Simulation summary

Calculations on an adlayer of dmap on Al-terminated Ni2Al3(10-11) (1.21 nm² cell, dmap: 1-dimethylamino-2-propoxide) with optB88-vdW//rev-vdW-DF2 (remark: not checked against measurements) yield a mean formation energy per adsorbate (0.8 per nm², against CH4(g), H2O(g), NH3(g) and H2(g)) of 1.70 eV, a mean formation energy per adsorbate (1.7 per nm², against CH4(g), H2O(g), NH3(g) and H2(g)) of 1.76 eV, a mean formation energy per adsorbate (2.5 per nm², against CH4(g), H2O(g), NH3(g) and H2(g)) of 2.01 eV, a mean formation energy per adsorbate (4.1 per nm², against CH4(g), H2O(g), NH3(g) and H2(g)) of 2.59 eV and a mean formation energy per adsorbate (5.0 per nm², against CH4(g), H2O(g), NH3(g) and H2(g)) of 2.96 eV.

With r2SCAN+rVV10 on rev-vdW-DF2 geometries, we obtain for an ordered monolayer of the carboxylic acid C12H25NO2 (R-COOH → RCOO* + ½ H2, R = 11-aminoundecyl) on bare Co(0001) (3.81 molecules per nm², 1 per cell) (remark: not checked against measurements; uncertain by about 0.2 μB) a change in the ferromagnetic slab's spin moment on coating of 0.3 μB per molecule.

Calculations on Ni in fcc Rh (at the Σ3 (111)[1$\bar{1}$0] coherent twin STGB) (substituting for Rh, 1.33 solute atoms per nm²) with LDA + Landauer transport (remark: the same calculation in r2SCAN missed its lab check on pure metals' clean boundaries; what a magnetic solute adds depends strongly on the functional; the functionals differ on the solute's moment; may not be converged; its magnetic state is unsure) yield a specific resistance added to the clean boundary's of 0.031 fΩ m², a specific resistance of 0.108 fΩ m², a mean electron reflection probability of 19.3 % and a Landauer conductance per area of 1.779 ×10¹⁵ S/m².

Calculations on an O atom (bonded to 1 Al at 1.77 Å and 2 Zn at 1.88 to 2.02 Å; 2.8 Å from the defect's centre; 0.4 Å into the amorphous Al2O3 from the interface) at an O vacancy (charge 0; 0.1 Å into the amorphous Al2O3 from the interface) in a stack of amorphous Al$_{2}$O$_{3}$ on an amorphous InGaZn$_{4}$O$_{7}$ substrate with r2SCAN ΔSCF on HSE06 geometries (remark: atoms' shifts narrowly missed their lab check; one small model of the interface; includes a wider rearrangement of the stack) yield a core-level O 1s binding-energy shift (relative to the mean line inside the amorphous Al2O3 without the defect) of -1.09 eV.

Calculations on Ba on Al's site in Al4Sb3As [P-43m] (an ordered alloy, in the growth that favours it most, with chemical potentials relative to the elements of -2.43 eV for Ba and -0.35 eV for Al) with r2SCAN+rVV10 with HSE06 band edges (remark: not converged with the cell's size; not checked against measurements) yield a formation energy with Fermi level at valence band top (charge +3) of 3.08 eV, a formation energy with Fermi level at valence band top (charge +1) of 2.74 eV, a formation energy with Fermi level at valence band top (charge 0) of 2.91 eV, a formation energy with Fermi level at valence band top (charge -1) of 3.58 eV and a formation energy with Fermi level in mid gap of 2.87 eV.

Calculations on Be on Zr's site in monoclinic ZrO2 [P21/c] (charge -1, spin 1/2, about C1 symmetry, nucleus: O with 3 Zr at 2.06 to 2.12 Å, 2.86 Å from the atom with the most spin) with HSE06 (remark: this charge is never the stable one) yield an isotropic ¹⁷O hyperfine coupling a of -3.85 MHz, an axial ¹⁷O hyperfine coupling b (A∥ = a + 2b) of -2.25 MHz, a quadrupole coupling eQVzz/h of ¹⁷O of -0.82 MHz, a field-gradient asymmetry η of 0.89, a net spin on the atom (in its Voronoi cell) of 0.010 electrons and a net s spin on the atom (in its PAW sphere) of 0.001 electrons.

With r2SCAN+rVV10, we obtain for the band of the bend of GeH bonded to two Si (mixed with the bend of H bonded to Ge and Si; the higher in wavenumber of 2 such; one mode per cell) at the reacting site after the step Cl* + H* → HCl(g) (with both atoms from the first of two neighbouring top atoms that aren't dimerised (SiH-Cl and GeH-H); each site atom also has an outer H) on otherwise hydrogen-saturated 2×1 silicon (001) surface (2.4 nm² cell) (remark: not checked against measurements; the product may have lower forms) an infrared intensity (per cell, field normal to the surface) of 0.0 km/mol.

Calculations on Na on Al's site in InAlP2 [P-4m2] with r2SCAN with HSE06 band edges + a polaron self-interaction correction yield a zero phonon line (electron capture at charge -1) of 1.41 eV, a relaxation energy (electron capture at charge -1) of 0.34 eV, a mean phonon energy (electron capture at charge -1) of 29 meV, a lower bound on the Huang Rhys factor (electron capture at charge -1) of 11.6, a classical barrier to nonradiative capture (electron capture at charge -1) of 0.86 eV and an emission width at 300 K (electron capture at charge -1) of 0.33 eV.

Calculations on the Mg-Mg pair (Mg$_{In}$–Mg$_{In}$) in bixbyite diindium trioxide [Ia$\bar{3}$, no. 206] (charge -1, spin 1/2, on the In site with 6 O at a mean 2.18 Å and the In site with 6 O at a mean 2.19 Å, about C1 symmetry, nucleus: In with 5 O at 2.11 to 2.20 Å, 2.56 Å from the atom with the most spin) with r2SCAN on HSE06 geometries (remark: this charge is never the stable one) yield a quadrupole coupling eQVzz/h of ¹¹⁵In of 116 MHz and a net spin on the atom (in its Voronoi cell) of -0.004 electrons.

With r2SCAN+rVV10//rev-vdW-DF2, we obtain for the reaction Mo(PF$_{3}$)$_{6}$(g) + 4 SiHCl$_{3}$(g) → MoSi$_{2}$(s) + 2 SiCl$_{4}$(g) + 6 PF$_{3}$(g) + 4 HCl(g), per Mo(PF$_{3}$)$_{6}$ consumed (remark: this method missed its lab check, putting depositions too far uphill) an electronic reaction energy of 6.03 eV, a reaction free energy with each gas at 1 bar (200 °C) of 0.55 eV, a reaction free energy with each gas at 1 bar (300 °C) of -0.49 eV and a reaction free energy with each gas at 1 bar (400 °C) of -1.51 eV.

With PBEsol ΔSCF on r2SCAN geometries, we obtain for the Ge-Si pair (Ge$_{Y}$–Si$_{Y}$) in bixbyite yttrium sesquioxide (charge 0, on the Y site with 6 O at 2.25 to 2.33 Å and the Y site with 6 O at 2.28 Å, atom: O with 1 Si at 1.65 Å and 2 Y at 2.46 to 2.54 Å, 1.6 Å from the defect) (remark: such values missed their lab check) a core-level O 1s binding-energy shift (relative to the perfect crystal) of 0.33 eV.

With r2SCAN, we obtain for GaAs:Sn (F-43m, N_Sn = 3.4×10²⁰ cm⁻³, 1.56% of As sites) (periodic array of neutral dopants, at the undoped r2SCAN lattice, no spin-orbit coupling) (remark: not checked against measurements; its carriers are neither clearly free nor bound; the valence band edge is ill-defined) a theoretical mean energy of the impurity band in the gap (above the valence band edge) of 0.05 eV, a theoretical bottom of the impurity band in the gap (above the valence band edge) of -0.01 eV, a theoretical top of the impurity band in the gap (above the valence band edge) of 0.17 eV, a filling of the impurity band in the gap of 71 %, a share on Sn of the impurity band in the gap of 14 % and a share on Sn's neighbors of the impurity band in the gap of 12 %.

With r2SCAN ΔSCF on r2SCAN+rVV10 geometries, we obtain for a C atom (in C4H12N2Sb; bonded to 3 H and N; one of 4 alike) of the adsorbed product of the step O-H* + Sb(NMe2)3 → O-Sb(NMe2)2* + HNMe2 on hydroxylated α-Al$_{2}$O$_{3}$(0001) surface with 15.3 bridging OH groups per nm² (coverage 0.73 per nm²) (remark: not checked against measurements; the product may have lower forms) an initial-state part of the C 1s shift (relative to C bonded to 3 H and N in gaseous Sb(NMe2)3) of -0.01 eV.

Calculations on the Al-Al pair (Al$_{Si}$–Al$_{Si}$) in beta-trisilicon tetranitride (charge -1, spin 1/2, about Cs symmetry, nucleus: N with 1 Si at 1.73 Å and 2 Al at 1.87 Å, with the most spin) with r2SCAN on HSE06 geometries yield a quadrupole coupling eQVzz/h of ¹⁴N of 4.66 MHz and a net spin on the atom (in its Voronoi cell) of 0.713 electrons.

Calculations on a C atom (in C5H7O2; bonded to H and 2 C) of reacted acetylacetone (enol) (split into C5H7O2 (on Ga) and H (on O)) on hydroxylated β-Ga2O3(010), with 5.8 terminal OH and 5.8 bridging OH per nm² (coverage 0.73 per nm²) with r2SCAN on r2SCAN+rVV10 geometries (remark: other products may be lower) yield a Bader charge of C (ground state) of -0.08 e, a Bader charge of C (with the core hole, counting its charge) of -1.23 e and an adsorbate's gain of Bader electrons with the core hole (which overstates the charge transfer) of 0.15.

Calculations on a Mg monomer at a close-packed step on Nb(110) with transition-state theory on RPBE with PBEsol's prefactor (remark: the same calculation in r2SCAN+rVV10 missed its lab check on barriers; the slab's magnetism may be an artefact) yield a rate per path of hopping along the step's foot (25 °C) of 1.4e+10 s⁻¹ and a rate per path of hopping along the step's foot (100 °C) of 3.9e+10 s⁻¹.

With PBEsol on r2SCAN geometries, we obtain for Hf_Ru in a-Ru$_{70}$Ta$_{30}$ (mean over sites) (remark: not checked against measurements; a learned potential made the glass; some hops differ from the host atom's; only 2 sites gave a value; sites were chosen for an easy hop of the host's atom) a binding energy to a neighbouring Ru vacancy (positive if they attract) of 0.81 eV.

Calculations on Ni→Al substitution (Ni in place of Al) at the Σ3 (112)[1$\bar{1}$0] symmetric tilt GB in CsCl-structure RhAl (one solute atom per 0.87 nm²) with RPBE (remark: not checked against measurements) yield a segregation energy from a substitutional site in bulk RhAl (negative if bound) (most stable site) of -0.24 eV.

Calculations on the gas-phase ion-pair formation e⁻ + Mn(OH)(Me-amd) → Mn(OH)⁺ + Me-amd⁻ + e⁻ (Me-amd: N,N'-dimethylacetamidinato) with ωB97M-V//ωB97X-D3(BJ) (remark: not checked against measurements) yield a thermochemical threshold energy at 0 K of 9.57 eV.

With optB88-vdW//rev-vdW-DF2, we obtain for the reaction Si2H6* → 2 SiH3* on Si-terminated PtSi(011) (axes b < a < c) precovered with 6.3 Cl per nm² (1.58 nm² cell) (remark: not checked against measurements; the surface itself rearranges) a reaction energy (each species adsorbed separately) of -0.39 eV.

With r2SCAN+rVV10, we obtain for the band of the antisymmetric deformation of CH3 bonded to Ga (4 modes per cell) at the reacting site before the step O-GaMe2* + H2O → O-GaMe(OH)* + CH4 (earlier: GaMe3 binds at O-H and loses Me as CH4) on amorphous InGaZnO$_{4}$ slab bearing 6.9 OH per square nanometer of surface (1.2 nm² cell) (remark: not checked against measurements; one small patch, and a learned potential made the glass) an infrared intensity (per cell, field normal to the surface) of 3.4 km/mol.

With HSE06, we obtain for B on Ge's site next to a vacancy of Ge in diamond-cubic Ge [Fd-3m] (net spin 1 μB at charge 0 and 0 μB at charge -1) (remark: the spin is unsure; the pair isn't bound at some charges) a mass-weighted displacement ΔQ between the charge states (0/-1) of 3.05 amu^½ Å and a largest displacement of an atom between the charge states (0/-1) of 0.21 Å.

With r2SCAN ΔSCF, we obtain for a Ga atom (neighbours O at 1.82, 1.83, 1.87 and 1.92 Å; nearest metal Ga at 2.98 Å; 2.06 Å from the defect) at an O vacancy (charge +2; the missing O was bonded to 3 Ga; nearest metals Ga at 2.0 Å, Ga at 2.1 Å, Ga at 2.7 Å, Ga at 2.9 Å and Ga at 3.3 Å) in amorphous GaZnO_x (Ga/Zn = 5/1) (remark: not checked against measurements; a learned potential made the glass; includes a lasting rearrangement of the glass; without the cell's charged background, about 0.2 eV higher per unit of positive charge) a core-level Ga 2p binding-energy shift (relative to its element's mean in the defect-free film) of 0.63 eV.

Calculations on an individual Sn adatom at the Au(111) B-step with triangular microfacets with transition-state theory on RPBE with r2SCAN+rVV10's prefactor (remark: the same calculation in r2SCAN+rVV10 missed its lab check on barriers; the prefactor is assumed, and may be tenfold off; only a scale, as the barrier is under 3 kT) yield a rate per path of descending the step by exchange (25 °C) of 1.4e+11 s⁻¹, a rate per path of descending the step by exchange (100 °C) of 2.4e+11 s⁻¹, a rate per path of descending the step by exchange (250 °C) of 4.2e+11 s⁻¹ and a rate per path of descending the step by exchange (400 °C) of 5.8e+11 s⁻¹.

With transition-state theory on r2SCAN+rVV10, we obtain for the reaction O-H* + O-Ta(NtBu)(NMe2)2* → (O)2Ta(NtBu)(NMe2)* + HNMe2 (later ligand exchange; following O-H* + Ta(NtBu)(NMe2)3 → O-Ta(NtBu)(NMe2)2* + HNMe2; the grafted Ta is bonded to one O of the surface) on a-SiO$_{2}$ slab with a surface OH concentration of 4.1 per nm² (1.45 nm² cell) (remark: this method missed its lab check on barriers; may be largely strain; one patch of a glass that a learned potential made) a log10 of the rate constant of crossing the barrier in s⁻¹ (100 °C) of 6.7, a log10 of the rate constant of crossing the barrier in s⁻¹ (200 °C) of 7.8, a log10 of the rate constant of crossing the barrier in s⁻¹ (300 °C) of 8.5 and a log10 of the rate constant of crossing the barrier in s⁻¹ (400 °C) of 9.0.

With optB86b-vdW on r2SCAN geometries, we obtain for vacancy-assisted W migration in cubic OsAl [Pm$\bar{3}$m, no. 221] (starting from W on Os's site and a vacancy of Os, whose lowest pair has W moved to Al's site) (remark: not checked against measurements; an upper bound; activation energies built on it missed their lab check) a migration barrier (in all three dimensions) of 3.35 eV and a top of the highest hop in which the guest moves (above the lowest guest-vacancy pair) of 2.33 eV.

Calculations on atomic O at the stepped Ir(211) surface (the most weakly bound atom of an adsorbed layer of 15.1 O atoms/nm² (11 per cell), with the others left on the surface, most stable site) with rev-vdW-DF2 yield a height of O above the clean surface's top atoms of 0.81 Å, a distance from O to the nearest Ir of 2.01 Å, a distance from O to the nearest other O of the layer of 2.68 Å and a Bader charge of O of -0.64 e.

Calculations on the F-Sc pair (F$_{O}$–Sc$_{Hf}$) in monoclinic hafnium(IV) oxide [P2$_{1}$/c, no. 14] (charge +1, spin 1/2, on the O site with 3 Hf at a mean 2.08 Å, about C1 symmetry, nucleus: Hf with 7 O at 2.04 to 2.23 Å, 2.17 Å from the atom with the most spin) with DD-PBE0 on HSE06 geometries (remark: the isotropic part lacks core polarization) yield an isotropic ¹⁷⁷Hf hyperfine coupling a of -17.2 MHz and an axial ¹⁷⁷Hf hyperfine coupling b (A∥ = a + 2b) of -0.78 MHz.

With harmonic transition-state theory on r2SCAN+rVV10//rev-vdW-DF2, we obtain for AlH$_{2}$(N(CH$_{3}$)$_{2}$)* decomposition to AlH$_{2}$* and N(CH$_{3}$)$_{2}$* on the aluminum-terminated (100) surface of NiAl (remark: the same calculation in rev-vdW-DF2 missed its lab check on barriers) a log10 of the forward rate constant in s⁻¹ (200 °C) of 3.0, a log10 of the forward rate constant in s⁻¹ (300 °C) of 4.9, a log10 of the forward rate constant in s⁻¹ (400 °C) of 6.2, a log10 of the backward rate constant in s⁻¹ (300 °C, per site at unit coverages) of 5.0 and a log10 of the reaction probability per collision from the gas (300 °C) of 0.0.

Calculations on monoclinic Hf$_{0.5}$Zr$_{0.5}$O$_{2}$, space group P21/c, with La on 6.25% and Ta on 6.25% of cation sites (clamped to the polar phase's (001) plane at +2% biaxial strain, in its own lowest orientation, one quasi-random Hf14Zr14La2Ta2O64 cell) with r2SCAN (remark: not checked against measurements) yield a shortest edge of the pseudocubic cell of 5.177 Å, a middle edge of the pseudocubic cell of 5.191 Å and a longest edge of the pseudocubic cell of 5.397 Å.

With rev-vdW-DF2 on r2SCAN+rVV10 geometries, we obtain for the reaction Zn-O + H2O → Zn-OH + H-O of one molecule with one Zn-O bond in amorphous ZnSnO$_{3}$ network (at one 2.01 Å bond picked for a low transition state, with the attacked Zn bonded to 4 O, and the leaving O to 2 Sn and 1 Zn at angles of 98° and 132° to the bond) (remark: not checked against measurements; a learned potential made the glass; other bonds change too; the search is unsure in glasses with a metal; includes a lasting rearrangement of the glass) an energy of the molecule beside the bond before it reacts (relative to the free gas and the empty glass) of -0.13 eV.

Calculations on the Si-Y pair (Si$_{Hf}$–Y$_{Hf}$) in hafnon (hafnium(IV) silicate) (charge -2, C1 symmetry, atom: the defect's Si, with 3 O as neighbours) with HSE06 at r2SCAN's lattice yield a single-atom (Einstein) wavenumber (stiffest axis, with all other atoms held) of 499 cm-1.